According to HSE, orthorhombic BaNaO9P3 in P212121 (structure from r2SCAN relaxation) has a calculated direct band gap of 7.46 eV.